| crystal | symmetry | case | method | surface energy σ [J m⁻²] |
|---|---|---|---|---|
| AlRh₂Mg(110) slab | P4/mmm, No. 123 | t_film = 8.5 Å | PET-OMAD-S (machine-learned potential) | 2.0 |
| Al₃Cu₄W(110) slab | P4/mmm, No. 123 | t_film = 5.8 Å | r2SCAN | 1.5 |